Within r2SCAN+rVV10, a 0°-aligned MoS$_2$/MoS$_2$ bilayer (bottom layer AbA, top layer BcB) (sites lettered from the bottom, anions in capitals, doped by two symmetric gates, carriers at 300 K, atoms held fixed, steps are vacuum above minus below, each extrapolated to the plane midway between the outermost atoms) (remark: this method missed its lab check) is found to have an electrostatic potential step with 3×10¹³ electrons per cm² of -16.2 mV. Within r2SCAN+rVV10, tetrakis(dimethylamido)zirconium adsorbed on a full inhibitor layer of butanethiol (bound by BuSH → C4H9* + S* + ½ H2; 2.7 per nm²) on clean W(110) (1.48 nm² cell) is found to have a shortest distance from the molecule's H to an inhibitor's S of 2.68 Å, a height of the precursor's Zr above the undisturbed layer's top heavy atom of 1.8 Å and a net Bader charge of the adsorbed molecule of 0.00 e. Within PBE0-D3(BJ)//ωB97X-D3(BJ), gaseous SnI2 (name: tin diiodide) (remark: not checked against measurements) is found to have a vertical ionization energy of 8.73 eV, an adiabatic ionization energy (the cation is rearranged) of 8.63 eV and an adiabatic electron affinity of 1.91 eV. the reactant complex of the gas-phase abstraction Ru(Me-amd)2(CO)2 + H → Ru(CH3NC(CH3)NCH2)(Me-amd)(CO)2 + H2 (doublet; Me-amd: N,N'-dimethylacetamidinate) was studied in ωB97X-D3(BJ), where its entropy at 298 K and 1 bar relative to the separated reactants equals -63.6 J/(mol K), its total Hirshfeld charge on the first reactant's atoms equals -0.02 e and its net spin population on the first reactant's atoms equals 0.03. solid Ir(C7H9O2)3 (C7H9O2 has SMILES CC(=O)C1=C([O-])CCC1) (molecular crystal, space group P21/c, 4 formula units per primitive cell, hypothetical packing copied from the Al analogue) was studied in r2SCAN+rVV10//rev-vdW-DF2 (remark: the same calculation in rev-vdW-DF2 missed its lab check on differences between like compounds), where its static sublimation energy (no vibrations) equals 196.0 kJ/mol and its sublimation enthalpy at 298 K (estimated as the static energy minus 2RT) equals 191.0 kJ/mol. gaseous SeMeBr (name: bromo(methyl)selenium) was studied in ωB97M-V//ωB97X-D3(BJ), where its Se 4p share of the orbital emptied by vertical ionization equals 77 %, its Br 4p share of the orbital emptied by vertical ionization equals 19 % and its root-mean-square radius of the orbital emptied by vertical ionization equals 1.7 Å. Within ωB97M-V/SMD//B3LYP-D4 with no outer waters, [MnF(H$_2$O)$_5$]+ in aqueous media (octahedral, sextet) is found to have a HOMO energy of -9.147 eV, a LUMO energy (may be a diffuse state) of 0.432 eV, a continuum solvation energy of -385.7 kJ/mol and a dipole moment (about the center of mass) of 11.99 D. One Ne atom in Nb$_2$O$_5$ (amorphous) (at one cell's bottleneck, in a ring of 7 Nb and 7 O atoms, centred 1.89 Å from the nearest atom of the undisturbed glass, closest contact Ne to O 2.26 Å, at the transition state) was studied in r2SCAN+rVV10 (remark: a learned potential made the glass), where its harmonic wavenumber of the guest with the glass held still (highest mode) equals 360 cm-1 and its harmonic wavenumber of the guest with the glass held still (2nd highest mode) equals 260 cm-1. PdSn in Pnma (r2SCAN structure, axes b < a < c) was studied in LAK, where its ballistic conductance per area (across the (001) plane) equals 0.370 ×10¹⁵ S/m², its ballistic conductance per area (across the (100) plane) equals 0.459 ×10¹⁵ S/m², its ballistic conductance per area (across the (010) plane) equals 0.451 ×10¹⁵ S/m², its ballistic conductance per area (across the (110) plane) equals 0.475 ×10¹⁵ S/m², its ballistic conductance per area (across the (101) plane) equals 0.461 ×10¹⁵ S/m² and its ballistic conductance per area (across the (011) plane) equals 0.442 ×10¹⁵ S/m². the 180° DW on (100) in o-HfO$_2$ (Pca21) (with the tetragonal pattern reversed and the polar layers in register) was studied in DFT (PBEsol) (remark: not checked against measurements), where its wall energy equals 274.8 mJ/m², its barrier for the whole wall to move one step (with oxygen staying in its cation tetrahedron) equals 935.3 mJ/m² and its change in polarization across the wall (with oxygen staying in its cation tetrahedron) equals 108.7 μC/cm². Within PBEsol + Boltzmann transport, Al-terminated θ-CuAl2(110) with 8.0 H atoms per nm², deposited at random and annealed (mean of 2 samples, cut with its top layer 1.35 Å above the next (Al) layer, termination variant 1, 163 Å² surface cell) (remark: the same calculation in r2SCAN missed its lab check on pure metals) is found to have a diffuseness 1 - p of electron scattering (share of drift momentum lost, 0 if specular) of 0.807, an added resistivity times thickness per surface of a thick film (averaged over current directions) of 10.07 μΩ cm nm, an added resistivity times thickness per surface of a thick film (current along [001]) of 9.30 μΩ cm nm and an added resistivity times thickness per surface of a thick film (current along [1-10]) of 10.84 μΩ cm nm. Within B3LYP-D4/C-PCM, the first transition state in the aqueous oxidation of the Si-Si bond of Si(OH)3-SiH3 (a cluster model of silicon) by peracetic acid with HF (3 further explicit waters, etchant at 1 mol/L, its parts already together, multistep oxidation; at this point: Si-O forms and 2 H transfers) is found to have a Si-Si distance (bond to the leaving group) of 2.348 Å, a magnitude of the imaginary frequency of 358 cm-1, a Si-O distance (forming bond) of 2.139 Å and an angle between the forming bond and the bond to the leaving group of 86 degrees. Within LAK on r2SCAN geometries, an O atom (bonded to 1 In, 1 Ga and 1 Zn; 3.11 Å from the defect) at an O vacancy holding one H (charge +1; as H on metal; the missing O was bonded to 1 In and 2 Zn; nearest metals Zn at 2.0 Å, In at 2.1 Å, Zn at 2.3 Å, Ga at 2.8 Å and Ga at 3.0 Å) in a-InGaZnO$_4$ (remark: such values missed their lab check; a learned potential made the glass) is found to have a quadrupole coupling C_Q of ¹⁷O of 4.92 MHz. CHNH* → CNH* + H* on Mo(110) was studied in optB88-vdW//rev-vdW-DF2 (remark: the same calculation in rev-vdW-DF2 missed its lab check), where its activation barrier from the adsorbed reactant equals 1.16 eV. The reaction Co* + 2 HCOOH(g) → Co vacancy holding 2 H + Co(HCOO)2(g) at a top Co atom (originally bonded to 5 O) on bare CoO(100) (1.42 nm² cell) was studied in r2SCAN+rVV10 (remark: this method missed its lab check on which materials etch; a structure isn't fully relaxed), where its overall reaction energy per atom removed equals 0.46 eV. Within rev-vdW-DF2, SiHI adsorbed on Mo/Si-terminated tetragonal MoSi2(110) (remark: some starts fell apart, so it may be short-lived) is found to have a shortest bond from adsorbate Si to surface Si of 2.32 Å, a shortest bond from adsorbate Si to surface Mo of 2.49 Å, a shortest bond from adsorbate I to surface Mo of 2.89 Å, a Si-H bond length within the adsorbate of 1.51 Å and a Si-I bond length within the adsorbate of 2.83 Å. a single antimony solute atom on a substitutional site 1.8 Å below the (100) surface of iridium was studied in BEEF-vdW on rescaled rev-vdW-DF2 geometries (remark: the same calculation in rev-vdW-DF2 missed its lab check on pure metals; the real surface reconstructs, unlike this one; metastable, as the impurity lies over 1 eV lower away from the site), where its substitution energy (Sb taken from gaseous SbH3 minus 3/2 H2, Ir returned to solid Ir) equals -0.27 eV and its segregation energy (from the like site 3.8 Å deep, negative if this site is favored) equals -0.09 eV. Within DFT (r2SCAN), a Ga atom (bonded to 4 O; 3.54 Å from the defect) at interstitial H (charge -1; as H on metal; nearest metals In at 1.9 Å, In at 2.0 Å, Ga at 2.6 Å, In at 2.9 Å and Ga at 3.4 Å) in amorphous ternary oxide containing indium and gallium in a mole ratio of 1 to 1 (remark: not checked against measurements; a learned potential made the glass; usually not the lowest form at this charge; includes a lasting rearrangement of the glass; without the cell's charged background, about 0.2 eV higher per unit of positive charge; with the core hole its sign may differ) is found to have an initial-state Ga 1s binding-energy shift (relative to its element's mean in the defect-free film) of 0.16 eV and an initial-state Ga 1s binding-energy shift (relative to the same atom without the defect) of 0.05 eV. Within hybrid DFT (HSE06), the O–P complex (O$_{\mathrm{i}}$–P$_{\mathrm{Si}}$) in β-Si$_3$N$_4$ in P6$_3$/m, #176 (in its lowest form at each charge) (remark: not checked against measurements) is found to have a relaxation volume (charge 0) of 2.2 Å³. Within ωB97X-D3(BJ), gaseous Si(OCH3)2(CH2CH2CH3)(OSiH2OSiH2OCH3) is found to have a dipole moment of 1.02 D. Hf3Ge2 in P4/mbm (r2SCAN structure) was studied in DFT (PBEsol), where its product ρλ of resistivity and mean free path (constant mean free path, along a) equals 17.1 ×10⁻¹⁶ Ω m², its product ρλ of resistivity and mean free path (constant mean free path, along c) equals 12.1 ×10⁻¹⁶ Ω m² and its product ρλ of resistivity and mean free path (constant mean free path, from the conductivity's mean over directions) equals 15.0 ×10⁻¹⁶ Ω m². V_O in amorphous In-Ga-Zn-O (In:Ga:Zn = 4:1:1 at. ratio) (174-atom sample no. 7) was studied in DFT (r2SCAN) (remark: a learned potential made the glass; not checked against measurements), where its long-range migration barrier from the deepest site (charge +2) equals 1.35 eV. C substituting for O (CO) in bixbyite In$_2$O$_3$ in Ia$\bar{3}$, #206 (charge +4, C relaxed off the site, like an interstitial beside a vacancy, no free-carrier scattering, 1e20 defects/cm³) was studied in HSE06 (partly with r2SCAN force constants) + T-matrix and Boltzmann transport (remark: the same calculation in r2SCAN missed its lab check on dopants that give free carriers; the defect's scattering is probably a little low; the change in the bonds probably reaches beyond the atoms calculated; rough, as an atom is too loosely held to be harmonic), where its mean phonon-defect scattering rate (0.5 THz) equals 0.28 ns⁻¹, its mean phonon-defect scattering rate (1 THz) equals 4.7 ns⁻¹, its mean phonon-defect scattering rate (1.5 THz) equals 24 ns⁻¹, its mean phonon-defect scattering rate (2 THz) equals 85 ns⁻¹, its mean phonon-defect scattering rate (3 THz) equals 180 ns⁻¹ and its mean phonon-defect scattering rate (4 THz) equals 160 ns⁻¹. The reaction [C6H4N3]* + Ru(EtCp)2 → EtCp* + [C6H4N3]Ru(EtCp) (Ru(EtCp)2 = bis(ethylcyclopentadienyl)ruthenium) at a full inhibitor layer of benzotriazole (bound by benzotriazole + OH* → C6H4N3* + H2O; 2.1 per nm²) on a-SiO$_2$ (4.1 OH/nm²) (1.45 nm² cell, gas at 10 Pa) was studied in transition-state theory on optB88-vdW//r2SCAN+rVV10 (remark: not checked against measurements; a higher saddle may lie on the way; from a constrained structure, not a true saddle; one patch of a glass that a learned potential made; the slab has a lower form; with estimated vibrations), where its log10 of the net rate per site in s⁻¹, ignoring competing reactions (150 °C) equals -41.1, its log10 of the net rate per site in s⁻¹, ignoring competing reactions (250 °C) equals -33.4 and its log10 of the net rate per site in s⁻¹, ignoring competing reactions (350 °C) equals -28.5. the gas-phase dissociative ionization e⁻ + NHCl2 → NHCl⁺ + Cl + 2 e⁻ was studied in r2SCAN-D4//ωB97X-D3(BJ) (remark: not checked against measurements; a ground state's spin is unsure), where its thermochemical threshold energy at 0 K equals 12.23 eV. A Ga atom (bonded to 4 O; 3.19 Å from the defect) at an O vacancy (charge +2; the missing O was bonded to 2 In and 1 Zn; nearest metals Zn at 2.0 Å, In at 2.3 Å, In at 2.6 Å, Ga at 3.2 Å and Zn at 3.3 Å) in a-In–Ga–Zn–O with cation ratio In:Ga:Zn = 3:1:2 was studied in DFT (r2SCAN) (remark: such values missed their lab check; a learned potential made the glass), where its quadrupole coupling C_Q of ⁷¹Ga equals 9.0 MHz and its field-gradient asymmetry η equals 0.34. Within PBEsol on rescaled r2SCAN geometries, a free-standing 2.3 nm thick (111) film of Al in Fm-3m (10 atomic layers, 300 K, current along [10-1]) (remark: not checked against measurements) is found to have a ballistic conductance per width (Fermi level shifted by -0.2 eV) of 35.2 G₀/nm, a ballistic conductance per width (Fermi level shifted by -0.1 eV) of 35.8 G₀/nm, a ballistic conductance per width (Fermi level shifted by +0.1 eV) of 34.4 G₀/nm and a ballistic conductance per width (Fermi level shifted by +0.2 eV) of 36.9 G₀/nm. Within DFT (PBEsol), wurtzite AlN with Mg on 8.33% of the cation sites and V on 4.17% of the cation sites (stress-free, one quasi-random Al42Mg4V2N48 cell, single domain) (remark: not checked against measurements) is found to have an elastic constant C11 of 348 GPa, an elastic constant C12 of 132 GPa, an elastic constant C13 of 110 GPa, an elastic constant C33 of 310 GPa and an elastic constant C44 of 102 GPa. Within DFT (r2SCAN), wurtzite-type GaN with magnesium substituted on 8.33% and titanium on 8.33% of the cation sites ((0001) film at +2% biaxial strain, one quasi-random Ga40Mg4Ti4N48 cell) (remark: not checked against measurements) is found to have a static permittivity perpendicular to c (at fixed strain) of 10.94 and a static permittivity along c (at fixed strain) of 12.45. Within hybrid DFT (HSE06), Te-site W in free-standing 2H-WTe$_2$ single layer (remark: not checked against measurements) is found to have a formation energy when neutral (from bcc W and solid Te) of 4.88 eV, a formation energy when neutral (W-rich) of 4.68 eV and a formation energy when neutral (Te-rich) of 5.27 eV. Within PBEsol on HSE06 geometries, the model's 2 Ge atoms bonded to two Ge, one H and one O in the Ge in a stack of Ge(001)–HfO$_2$ interface (remark: atoms' shifts narrowly missed their lab check; one small model of the interface) is found to have a mean initial-state Ge 2p binding-energy shift (relative to the mean line inside the Ge) of 0.17 eV, a lowest initial-state Ge 2p binding-energy shift (relative to the mean line inside the Ge) of 0.05 eV and a highest initial-state Ge 2p binding-energy shift (relative to the mean line inside the Ge) of 0.28 eV. The initial uptake of RuO4 with no inhibitor on bare Ru(0001) versus amorphous HfO2 with 6.7 OH per nm² (precursor at 10 Pa) was studied in transition-state theory on r2SCAN+rVV10 (no better than guessing on published processes) (remark: this method missed its lab check on sticking probabilities; first steps on ideal surfaces, not a film's selectivity; one patch of a glass that a learned potential made; the limits are for a further step that takes 1 s or no time; this approach missed its lab check on selectivity; uptake on Ru(0001) may be too high), where its lower limit of log10 of the uptake rate on Ru(0001) over that on HfO2 (150 °C) equals 9.5, its lower limit of log10 of the uptake rate on Ru(0001) over that on HfO2 (250 °C) equals 8.5, its lower limit of log10 of the uptake rate on Ru(0001) over that on HfO2 (350 °C) equals 7.8, its upper limit of log10 of the uptake rate on Ru(0001) over that on HfO2 (150 °C) equals 18.1, its upper limit of log10 of the uptake rate on Ru(0001) over that on HfO2 (250 °C) equals 18.0 and its upper limit of log10 of the uptake rate on Ru(0001) over that on HfO2 (350 °C) equals 18.0.